Relaxed structures from a DFT study of a regular O atom (as a self-trapping site) near the interface of amorphous Al2O3 on amorphous InGa3Zn2O8

They can include metastable forms and reference structures, such as a clean host or a free molecule. Learned potentials proposed many of the starting structures, and made any amorphous part.

A periodic cell (Al52Ga30In10O158Zn20), relaxed in r2SCAN:
270
Lattice="11 0 0 0 11 0 0 0 25.3497" pbc="T T T"
Ga 8.301 3.795 0.217
O 7.875 9.161 0.309
O 0.277 9.872 0.296
Zn 6.673 10.822 0.335
In 2.475 3.794 0.445
Zn 3.636 0.604 0.591
O 5.493 7.003 0.603
Ga 5.481 5.099 0.976
Ga 3.442 7.228 0.971
Ga 9.574 9.066 0.998
O 8.925 5.412 1.096
O 5.723 3.11 1.175
O 3.62 5.347 1.233
In 10.974 6.137 1.24
O 1.522 7.721 1.236
O 2.991 2.183 1.648
O 8.944 2.8 1.658
Zn 10.866 2.822 1.749
O 3.313 10.062 1.689
O 0.363 0.952 1.79
Zn 1.469 9.658 1.914
O 6.16 0.235 2.154
O 0.769 4.415 2.326
O 9.893 7.705 2.35
O 9.047 10.409 2.257
Ga 6.061 2 2.558
Zn 8.306 6.362 2.703
O 3.966 7.767 2.744
O 6.003 5.43 2.787
O 7.232 7.934 3.024
Ga 10.325 0.303 3.19
Zn 8.597 3.675 3.275
Ga 5.629 7.201 3.344
Ga 2.84 1.94 3.43
Ga 3.916 9.826 3.401
In 7.321 9.957 3.408
O 0.437 9.766 3.63
O 4.666 2.475 3.83
O 7.269 2.339 3.922
Zn 4.756 4.493 3.871
O 0.976 6.664 3.901
Ga 10.738 8.019 3.97
O 2.913 0.281 4.12
Ga 1.286 4.766 4.066
O 10.043 1.759 4.331
O 8.695 5.228 4.294
Zn 2.819 7.098 4.28
O 5.463 9.729 4.394
O 1.788 2.903 4.556
O 3.131 5.173 4.679
O 3.004 8.854 5.022
O 8.607 10.614 4.978
Zn 1.666 10.279 5.133
Ga 8.329 1.463 5.212
O 5.21 7.178 5.168
Ga 5.506 2.398 5.526
O 5.92 4.208 5.596
O 10.081 7.967 5.66
O 0.543 4.654 5.818
Zn 10.713 2.873 5.853
Ga 4.66 8.82 5.955
O 6.681 1.148 6.168
In 7.821 4.97 6.202
Zn 4.824 5.79 6.374
O 8.765 2.849 6.478
In 2.465 3.82 6.506
Zn 10.784 6.287 6.598
O 4.062 2.387 6.714
In 9.132 9.525 6.7
O 0.628 10.264 6.708
O 4.561 10.413 6.996
O 7.106 9.124 7.249
O 0.969 2.441 7.443
Ga 6.339 10.781 7.393
O 9.21 5.711 7.479
O 1.35 7.016 7.523
O 6.334 5.965 7.63
Zn 1.546 0.592 7.724
O 3.668 5.044 7.73
O 4.246 8.017 7.772
Ga 0.889 8.722 7.794
O 8.855 0.238 8.078
Ga 4.453 1.883 8.43
In 8.032 2.205 8.443
O 10.142 8.853 8.484
O 6.127 1.129 8.72
Zn 2.947 6.682 8.662
Ga 3.882 9.745 8.669
In 6.2 7.78 8.77
O 3.146 0.709 8.885
Ga 5.468 4.792 8.922
O 2.065 9.457 8.963
O 7.144 3.971 9.115
Ga 0.376 2.729 9.208
Zn 8.799 5.132 9.252
O 9.651 3.207 9.511
O 4.516 3.259 9.649
O 0.252 0.871 9.727
O 5.49 9.656 9.658
O 1.637 3.949 9.799
Ga 9.59 10.931 9.78
O 4.892 6.268 9.929
Ga 9.537 7.889 9.919
O 7.827 7.243 9.954
Zn 1.907 0.032 10.349
O 10.175 6.236 10.318
Zn 6.287 0.221 10.571
O 8.204 0.99 10.572
O 2.296 6.923 10.692
Ga 3.104 3.337 10.803
O 9.786 9.47 10.985
In 0.841 5.421 11.151
O 3.005 9.858 11.363
O 2.442 1.776 11.531
In 9.113 2.613 11.626
Zn 7.752 6.324 11.73
Ga 4.321 6.43 11.691
Ga 2.209 8.353 11.928
O 5.305 1.071 12.037
O 10.981 3.548 11.969
O 3.497 4.691 12.018
O 8.221 4.504 12.147
O 5.998 6.966 12.36
Zn 3.653 0.244 12.538
O 10.27 1.131 12.83
Ga 1.052 1.607 12.793
Ga 9.824 9.111 12.831
O 3.47 7.511 13.022
O 8.46 7.858 12.955
O 0.62 8.35 12.978
O 0.66 5.659 13.27
Ga 6.174 1.921 13.372
O 1.932 0.117 13.511
Ga 6.691 8.283 13.493
O 8.017 2.174 13.613
O 5.976 3.731 13.665
Al 0.045 4.086 13.676
Zn 4.106 4.226 13.748
Al 7.817 4.134 13.829
O 6.572 10.083 13.751
O 1.264 2.884 14.079
Al 0.73 7.077 14.251
O 9.724 10.056 14.411
Ga 9.445 0.988 14.575
O 9.545 4.087 14.608
O 7.502 5.657 14.788
Al 3.744 7.554 14.84
O 4.217 5.764 15.034
O 5.522 1.413 15.083
O 5.791 7.672 15.083
O 3.369 9.365 15.088
Al 2.002 10.53 15.143
O 2.093 6.842 15.289
O 10.348 7.315 15.282
Al 6.489 10.899 15.283
O 3.308 3.487 15.482
Al 5.892 5.86 15.631
Al 8.794 6.538 15.71
Al 1.471 2.567 15.842
O 8.081 0.432 15.891
O 10.539 1.95 15.919
Al 2.578 5.182 15.892
Al 9.988 9.023 15.889
O 2.315 1.011 16.036
Al 4.834 2.77 16.118
O 0.881 4.336 16.128
O 8.319 8.262 16.108
O 0.692 9.701 16.068
Al 9.85 3.63 16.404
O 5.861 4.195 16.471
O 5.774 9.865 16.495
Al 6.632 8.274 16.73
Al 4.102 9.439 16.713
O 9.022 5.254 16.944
O 8.14 2.936 16.987
O 4.11 7.724 16.992
O 6.716 6.452 17.2
Al 7.362 4.5 17.38
Al 8.058 1.258 17.469
O 4.426 2.021 17.615
O 2.71 5.366 17.64
O 2.974 10.273 17.663
O 1.625 2.591 17.797
Al 1.209 9.678 17.804
Al 2.786 1.11 17.897
O 10.375 3.52 18.214
Al 1.209 4.407 18.184
Al 2.999 7.039 18.171
O 10.326 9.131 18.206
O 6.63 0.652 18.311
O 1.548 8.028 18.301
O 6.943 8.627 18.45
O 9.427 0.823 18.509
Al 10.993 1.849 18.527
O 0.174 5.818 18.499
O 0.972 0.267 18.596
Al 9.561 5.148 18.986
Al 7.359 6.946 18.993
Al 10.909 7.476 19.021
O 7.566 4.937 19.096
Al 5.277 1.672 19.169
O 9.117 6.964 19.215
Al 6.457 10.14 19.361
Al 9.517 10.247 19.378
O 3.525 1.082 19.618
O 4.837 9.385 19.741
O 3.636 6.802 19.777
O 1.816 4.334 20.033
O 6.21 2.948 20.063
O 0.491 1.942 20.254
O 6.171 6.656 20.311
O 8.01 10.028 20.269
Al 1.016 0.23 20.483
Al 6.28 4.762 20.523
O 2.229 9.904 20.538
O 5.785 0.537 20.596
Al 3.921 10.658 20.615
O 9.905 4.735 20.685
Al 3.071 5.417 20.662
O 0.591 7.336 20.74
Al 4.96 7.936 20.823
O 10.531 10.281 20.802
O 4.493 4.503 21.147
Al 1.36 3.066 21.224
Al 6.692 1.863 21.49
Al 1.797 8.471 21.502
Al 0.247 5.722 21.634
O 3.512 8.102 21.94
O 8.389 2.354 21.969
O 7.314 4.868 22.021
O 6.065 9.014 22.003
Al 7.688 9.663 21.971
Al 8.986 4.169 22.134
O 2.76 2.491 22.195
O 2.213 5.867 22.188
O 1.063 0.461 22.272
O 0.439 3.942 22.419
O 3.937 10.939 22.414
Al 4.201 3.474 22.608
Al 10.676 10.24 22.655
O 7.22 0.2 22.832
O 5.711 2.59 22.772
O 9.96 6.079 22.792
O 9.158 9.056 22.751
Al 2.558 0.873 23.033
O 0.898 8.9 23.047
O 4.938 6.061 23.23
Al 3.417 6.831 23.162
Al 5.428 10.479 23.287
Al 6.592 5.669 23.432
Al 8.514 1.412 23.52
Al 9.274 7.452 23.58
O 10.014 0.49 23.905
O 9.309 3.772 23.943
O 7.552 7.07 23.937
Al 0.059 3.942 24.115
O 4.043 3.469 24.383
O 2.777 7.633 24.561
O 5.561 9.377 24.613
O 2.133 0.556 24.678
O 5.159 0.849 24.72
Al 5.744 2.586 24.681
O 7.53 2.013 24.845
O 6.639 4.545 24.828
Al 1.069 8.345 24.811
O 0.978 5.137 24.999
O 10.328 7.673 25
O 0.528 2.576 25.126
Al 6.585 8.077 25.084
Al 0.436 0.729 25.275

A periodic cell (Al52Ga30In10O158Zn20, charge +2), relaxed in HSE06:
270
Lattice="11 0 0 0 11 0 0 0 25.3497" pbc="T T T"
O 5.62 6.976 0.079
Ga 8.382 3.842 0.223
O 7.937 9.443 0.15
O 0.261 9.912 0.263
In 2.456 3.854 0.398
Zn 3.592 0.68 0.678
Zn 7.627 0.381 0.752
Ga 9.597 9.081 0.929
Ga 5.438 5.005 0.981
O 8.885 5.43 1.121
O 3.636 5.463 1.057
Ga 3.148 7.266 1.076
O 5.767 3.132 1.211
In 10.884 6.141 1.213
O 1.357 7.675 1.188
O 8.977 2.788 1.618
O 2.954 2.297 1.676
Zn 10.924 2.827 1.708
O 3.249 10.108 1.728
O 0.327 0.933 1.77
Zn 1.375 10.032 1.914
O 8.968 10.542 2.129
O 6.276 0.34 2.172
O 0.715 4.46 2.314
O 9.789 7.785 2.322
Ga 6.014 2.057 2.655
O 5.9 5.574 2.7
Zn 8.216 6.412 2.718
O 3.909 7.772 2.69
O 7.09 8.017 2.742
Ga 10.208 0.376 3.22
Zn 8.681 3.658 3.29
Ga 5.559 7.334 3.406
Ga 3.82 9.848 3.436
In 7.272 9.966 3.423
Ga 2.817 2.02 3.47
O 0.332 9.851 3.614
O 4.631 2.546 3.859
O 7.26 2.457 3.93
Zn 4.774 4.603 3.94
O 0.897 6.722 3.867
Ga 10.674 8.079 3.933
O 2.855 0.335 4.111
Ga 1.225 4.805 4.057
O 9.954 1.879 4.297
O 8.585 5.265 4.259
Zn 2.732 7.123 4.319
O 5.414 9.593 4.308
O 1.735 2.952 4.563
O 3.062 5.22 4.594
O 8.626 10.676 4.873
O 2.965 8.892 4.986
Zn 1.602 10.319 5.132
Ga 8.242 1.512 5.217
O 5.168 7.157 5.199
Ga 5.436 2.442 5.581
O 5.868 4.252 5.611
O 9.946 8.021 5.589
O 0.45 4.696 5.776
Zn 10.616 2.927 5.923
O 6.575 1.089 6.047
Ga 4.606 8.805 5.986
In 7.766 4.987 6.194
O 8.666 2.858 6.505
In 2.36 3.852 6.51
Zn 4.753 5.81 6.495
Zn 10.705 6.354 6.554
O 4 2.453 6.73
In 9.08 9.578 6.682
O 0.555 10.309 6.687
O 4.509 10.42 6.945
O 7.057 9.159 7.177
O 0.915 2.476 7.446
O 9.156 5.716 7.444
O 1.262 7.112 7.437
Ga 6.272 10.803 7.403
O 3.453 5.12 7.689
O 6.284 5.941 7.697
Zn 1.472 0.605 7.786
O 4.211 8.028 7.782
Ga 0.815 8.789 7.8
O 8.831 0.261 8.051
Ga 4.419 1.955 8.44
In 8.05 2.217 8.518
O 10.073 8.908 8.492
Ga 3.844 9.791 8.641
O 6.113 1.213 8.658
Zn 2.793 6.698 8.674
In 6.167 7.815 8.777
O 3.15 0.747 8.876
O 2.027 9.543 8.904
Ga 5.57 4.829 9.091
Ga 0.392 2.741 9.243
O 7.197 3.986 9.222
Zn 8.844 5.122 9.236
O 9.674 3.213 9.525
O 5.506 9.75 9.537
O 4.495 3.34 9.634
O 0.27 0.864 9.68
Ga 9.609 10.918 9.749
O 1.624 3.969 9.839
Ga 9.481 7.935 9.942
O 4.898 6.303 9.995
O 7.768 7.335 9.979
O 10.076 6.261 10.344
Zn 1.948 0.072 10.382
Zn 6.301 0.266 10.547
O 8.233 1.006 10.534
O 2.102 6.94 10.607
Ga 3.095 3.378 10.833
O 9.805 9.491 10.999
In 0.745 5.431 11.166
O 3.012 9.809 11.33
O 2.459 1.783 11.527
In 9.147 2.586 11.667
Zn 7.864 6.311 11.756
Ga 4.476 6.369 11.792
Ga 2.219 8.292 11.892
O 10.992 3.544 11.979
O 5.351 1.029 12.06
O 3.586 4.678 12.051
O 8.254 4.462 12.174
O 6.109 6.905 12.44
Zn 3.715 0.153 12.534
O 10.329 1.112 12.842
Ga 1.112 1.578 12.833
Ga 9.884 9.107 12.852
O 3.511 7.469 12.974
O 8.532 7.848 12.965
O 0.662 8.331 12.998
O 0.635 5.651 13.278
Ga 6.215 1.865 13.414
O 2.01 0.095 13.517
O 8.059 2.112 13.621
Ga 6.78 8.247 13.554
O 6.023 3.673 13.686
Al 0.072 4.06 13.689
Zn 4.147 4.142 13.784
O 6.593 10.037 13.791
Al 7.854 4.085 13.851
O 1.312 2.878 14.088
Al 0.736 7.057 14.276
O 9.751 10.032 14.437
Ga 9.481 0.951 14.589
O 9.581 4.034 14.621
O 7.539 5.597 14.821
Al 3.77 7.494 14.811
O 4.248 5.711 15.029
O 5.551 1.364 15.12
O 5.81 7.618 15.102
O 3.404 9.297 15.081
Al 2.046 10.48 15.14
O 2.128 6.781 15.265
O 10.374 7.284 15.335
Al 6.519 10.852 15.32
O 3.339 3.434 15.512
Al 5.918 5.793 15.634
Al 8.818 6.494 15.746
O 8.11 0.382 15.915
O 10.587 1.905 15.906
Al 1.499 2.518 15.856
Al 2.606 5.133 15.902
Al 10 8.997 15.934
O 2.337 0.957 16.048
O 0.733 9.652 16.037
O 8.318 8.218 16.09
Al 4.846 2.704 16.167
O 0.916 4.283 16.162
Al 9.911 3.573 16.407
O 5.879 4.129 16.492
O 5.793 9.821 16.528
Al 6.638 8.22 16.723
Al 4.125 9.366 16.707
O 8.191 2.886 16.96
O 9.081 5.19 16.958
O 4.141 7.665 17.028
O 6.768 6.378 17.185
Al 7.403 4.428 17.36
Al 8.092 1.227 17.471
O 2.747 5.324 17.644
O 4.408 1.95 17.661
O 2.994 10.197 17.654
O 1.654 2.52 17.82
Al 1.231 9.615 17.762
Al 2.785 1.022 17.909
O 10.296 9.108 18.106
O 10.418 3.459 18.232
Al 1.291 4.344 18.225
Al 2.99 6.994 18.174
O 6.651 0.66 18.34
O 1.519 7.962 18.255
O 6.943 8.554 18.449
O 9.471 0.807 18.498
O 1.009 0.18 18.606
Al 0.043 1.797 18.56
O 0.247 5.733 18.625
Al 9.584 5.062 18.934
Al 7.366 6.856 18.912
Al 10.865 7.442 18.95
O 7.601 4.785 19.093
O 9.106 6.869 19.082
Al 5.229 1.591 19.205
Al 6.496 10.098 19.32
Al 9.564 10.232 19.34
O 3.509 0.944 19.671
O 3.587 6.83 19.816
O 4.895 9.361 19.756
O 2.029 4.24 20.056
O 6.102 6.479 20.118
O 5.996 2.974 20.16
O 8.045 10.04 20.221
O 0.593 1.866 20.272
Al 1.109 0.118 20.475
Al 6.291 4.744 20.512
O 5.825 0.509 20.628
O 9.867 4.706 20.664
O 0.279 7.507 20.682
Al 5.033 7.831 20.694
O 2.263 9.714 20.653
Al 3.91 10.514 20.675
Al 3.041 5.502 20.821
O 10.55 10.308 20.767
Al 1.425 3.035 21.213
Al 6.66 1.868 21.456
Al 0.142 5.814 21.479
Al 1.821 8.112 21.545
O 4.496 4.743 21.564
O 6.343 8.506 21.81
O 1.875 6.228 21.919
Al 7.694 9.561 21.882
O 8.328 2.372 21.959
O 3.72 8.051 21.992
Al 8.993 4.207 22.131
O 7.281 4.903 22.066
O 1.116 0.365 22.28
O 2.792 2.442 22.261
O 0.489 3.937 22.373
O 4.015 10.902 22.504
Al 10.727 10.173 22.572
Al 4.218 3.39 22.675
O 9.2 9.072 22.695
O 7.222 0.105 22.847
O 5.693 2.418 22.849
O 9.915 6.006 22.759
Al 2.573 0.815 23.043
O 0.889 8.795 23.052
Al 8.532 1.367 23.434
Al 6.791 5.739 23.521
Al 9.427 7.489 23.473
Al 5.502 10.932 23.505
Al 4.237 8.177 23.608
O 10.034 0.498 23.852
O 9.314 3.767 23.931
Al 0.079 3.973 24.042
O 5.219 6.632 24.047
O 7.752 7.129 23.976
O 5.474 9.289 24.227
O 4.132 3.548 24.436
O 2.142 0.583 24.7
O 2.926 8.1 24.74
Al 5.772 2.597 24.756
O 6.677 4.529 24.831
Al 1.07 8.412 24.815
O 5.148 0.916 24.907
O 7.593 1.926 24.852
Al 6.804 8.329 24.867
O 0.953 5.152 24.992
O 10.314 7.71 24.983
O 0.531 2.604 25.089
Al 0.415 0.767 25.182

A periodic cell (Al52Ga30In10O158Zn20, charge +1, net moment 1 μB), relaxed in HSE06:
270
Lattice="11 0 0 0 11 0 0 0 25.3497" pbc="T T T"
Ga 8.381 3.876 0.214
O 7.891 9.388 0.183
O 0.264 9.901 0.262
In 2.496 3.863 0.389
O 5.662 7.055 0.441
Zn 7.562 0.327 0.716
Zn 3.591 0.678 0.675
Ga 5.498 5.13 0.949
Ga 9.58 9.079 0.922
Ga 3.259 7.272 1.032
O 3.653 5.447 1.103
O 8.907 5.454 1.13
O 5.77 3.174 1.203
In 10.918 6.162 1.227
O 1.426 7.709 1.199
O 8.989 2.822 1.606
O 0.336 0.964 1.736
O 2.959 2.298 1.676
Zn 10.936 2.856 1.675
O 3.26 10.122 1.75
Zn 1.402 9.794 1.889
O 8.966 10.539 2.131
O 6.27 0.353 2.185
O 0.712 4.478 2.34
O 9.824 7.788 2.321
Ga 6.029 2.088 2.629
O 5.938 5.551 2.748
Zn 8.245 6.412 2.735
O 3.927 7.782 2.705
O 7.155 8.018 2.909
Ga 10.255 0.387 3.149
Zn 8.684 3.675 3.273
Ga 5.578 7.307 3.389
Ga 2.815 2.026 3.464
Ga 3.832 9.891 3.457
In 7.271 9.996 3.452
O 0.346 9.843 3.593
O 4.639 2.548 3.857
O 7.274 2.458 3.926
Zn 4.76 4.588 3.911
O 0.916 6.733 3.885
Ga 10.678 8.081 3.948
O 2.857 0.362 4.145
Ga 1.238 4.821 4.075
O 9.985 1.844 4.287
O 8.635 5.259 4.278
Zn 2.763 7.139 4.288
O 5.409 9.686 4.358
O 1.748 2.966 4.573
O 3.08 5.228 4.638
O 8.607 10.672 4.921
O 2.952 8.912 4.989
Zn 1.583 10.333 5.119
Ga 8.274 1.516 5.204
O 5.143 7.201 5.185
Ga 5.45 2.458 5.571
O 5.881 4.264 5.608
O 9.98 8.024 5.615
O 0.486 4.7 5.808
Zn 10.662 2.913 5.889
Ga 4.589 8.836 5.98
O 6.604 1.135 6.078
In 7.784 4.982 6.197
Zn 4.772 5.834 6.446
O 8.711 2.857 6.493
In 2.397 3.864 6.526
Zn 10.722 6.35 6.576
O 4.022 2.457 6.74
In 9.094 9.582 6.697
O 0.563 10.302 6.696
O 4.513 10.438 6.971
O 7.071 9.177 7.214
Ga 6.282 10.819 7.378
O 0.935 2.477 7.452
O 9.164 5.723 7.454
O 1.29 7.089 7.469
O 3.554 5.101 7.727
O 6.288 5.99 7.669
Zn 1.478 0.602 7.787
O 4.203 8.046 7.781
Ga 0.831 8.774 7.8
O 8.852 0.268 8.072
Ga 4.429 1.939 8.448
In 8.04 2.219 8.493
O 10.087 8.883 8.488
O 6.116 1.185 8.678
Zn 2.839 6.705 8.69
Ga 3.848 9.793 8.661
In 6.165 7.825 8.777
O 3.147 0.747 8.889
O 2.025 9.546 8.912
Ga 5.484 4.836 8.998
O 7.141 3.991 9.117
Ga 0.372 2.748 9.234
Zn 8.794 5.13 9.234
O 9.65 3.219 9.525
O 4.488 3.318 9.649
O 5.479 9.72 9.598
O 0.26 0.878 9.698
O 1.613 3.969 9.839
Ga 9.601 10.934 9.774
Ga 9.481 7.929 9.935
O 4.87 6.305 9.977
O 7.766 7.327 9.976
Zn 1.935 0.073 10.385
O 10.059 6.252 10.355
Zn 6.294 0.252 10.556
O 8.221 1.008 10.553
O 2.1 6.938 10.621
Ga 3.084 3.37 10.834
O 9.796 9.488 10.999
In 0.736 5.431 11.165
O 2.99 9.812 11.345
O 2.45 1.779 11.537
In 9.14 2.587 11.668
Zn 7.852 6.312 11.752
Ga 4.46 6.369 11.779
Ga 2.211 8.29 11.904
O 10.979 3.548 11.983
O 3.573 4.677 12.049
O 5.34 1.026 12.068
O 8.229 4.457 12.164
O 6.095 6.908 12.429
Zn 3.704 0.152 12.542
O 10.32 1.109 12.842
Ga 1.102 1.569 12.838
Ga 9.872 9.104 12.854
O 3.507 7.468 12.98
O 8.518 7.846 12.965
O 0.648 8.329 13.002
O 0.628 5.65 13.28
Ga 6.207 1.863 13.417
O 1.999 0.091 13.528
O 8.05 2.112 13.622
Ga 6.765 8.245 13.552
O 6.014 3.671 13.689
Al 0.069 4.059 13.696
Zn 4.141 4.147 13.781
Al 7.843 4.087 13.847
O 6.587 10.037 13.792
O 1.31 2.875 14.083
Al 0.726 7.056 14.279
O 9.742 10.03 14.438
Ga 9.472 0.95 14.59
O 9.569 4.033 14.614
O 7.531 5.602 14.812
Al 3.766 7.496 14.822
O 4.242 5.712 15.03
O 5.545 1.363 15.123
O 5.806 7.618 15.102
O 3.403 9.301 15.085
Al 2.045 10.482 15.153
O 2.12 6.782 15.263
O 10.364 7.284 15.336
Al 6.512 10.849 15.323
O 3.334 3.436 15.509
Al 5.912 5.795 15.636
Al 8.805 6.497 15.748
O 8.103 0.381 15.914
O 10.58 1.908 15.898
Al 1.491 2.521 15.854
Al 2.595 5.131 15.896
Al 9.994 8.999 15.94
O 2.334 0.966 16.048
O 0.723 9.657 16.04
O 0.903 4.285 16.14
O 8.313 8.222 16.094
Al 4.84 2.705 16.168
Al 9.899 3.575 16.405
O 5.875 4.131 16.491
O 5.787 9.815 16.527
Al 6.638 8.22 16.734
Al 4.12 9.366 16.718
O 9.069 5.188 16.95
O 8.183 2.882 16.958
O 4.124 7.66 17.013
O 6.764 6.38 17.183
Al 7.399 4.425 17.365
Al 8.081 1.224 17.475
O 2.732 5.322 17.636
O 2.975 10.202 17.641
O 4.406 1.951 17.661
O 1.646 2.529 17.814
Al 1.219 9.621 17.768
Al 2.781 1.028 17.914
O 10.289 9.114 18.107
O 10.41 3.463 18.227
Al 1.279 4.348 18.231
Al 2.973 6.993 18.164
O 1.506 7.964 18.245
O 6.646 0.644 18.334
O 9.47 0.815 18.492
O 6.94 8.548 18.46
O 1 0.192 18.604
Al 0.036 1.805 18.561
O 0.229 5.738 18.601
Al 9.576 5.064 18.95
Al 7.357 6.848 18.926
Al 10.858 7.441 18.955
O 7.602 4.786 19.091
O 9.099 6.87 19.089
Al 5.234 1.577 19.206
Al 9.566 10.244 19.342
Al 6.489 10.088 19.352
O 3.508 0.943 19.666
O 4.858 9.366 19.699
O 3.574 6.828 19.797
O 2.002 4.252 20.043
O 6.021 2.947 20.148
O 6.078 6.463 20.105
O 8.058 10.064 20.221
O 0.584 1.878 20.272
Al 1.1 0.131 20.481
Al 6.265 4.726 20.519
O 5.824 0.49 20.621
O 2.241 9.73 20.628
O 9.874 4.703 20.676
O 0.288 7.498 20.679
Al 5.02 7.843 20.662
Al 3.9 10.503 20.674
Al 3.035 5.501 20.805
O 10.548 10.313 20.77
Al 1.423 3.045 21.213
Al 6.662 1.845 21.469
O 4.481 4.687 21.485
Al 0.151 5.814 21.507
Al 1.831 8.128 21.538
O 6.347 8.552 21.702
O 1.894 6.24 21.92
O 3.709 8.121 21.945
Al 7.704 9.569 21.884
O 8.333 2.361 21.966
O 7.276 4.896 22.049
Al 8.972 4.213 22.137
O 2.789 2.441 22.243
O 1.113 0.376 22.28
O 0.524 3.973 22.379
O 4.019 10.925 22.489
Al 10.727 10.174 22.581
Al 4.221 3.385 22.659
O 9.201 9.065 22.704
O 7.212 0.103 22.848
O 5.705 2.439 22.845
O 9.91 6.014 22.768
Al 2.577 0.818 23.038
O 0.899 8.806 23.041
Al 8.534 1.365 23.448
Al 6.72 5.75 23.49
Al 9.386 7.479 23.5
Al 5.488 10.86 23.515
Al 4.272 8.021 23.565
O 5.133 6.477 23.715
O 10.036 0.49 23.86
O 9.331 3.76 23.928
Al 0.094 3.982 24.045
O 7.716 7.115 23.984
O 5.467 9.209 24.184
O 4.12 3.512 24.418
O 2.154 0.567 24.694
O 2.934 8.049 24.694
Al 5.775 2.599 24.757
O 6.7 4.531 24.816
Al 1.091 8.399 24.79
O 5.17 0.889 24.906
O 7.593 1.913 24.861
O 0.963 5.159 25.009
O 10.329 7.702 24.984
Al 6.73 8.232 24.955
O 0.565 2.608 25.07
Al 0.435 0.761 25.199
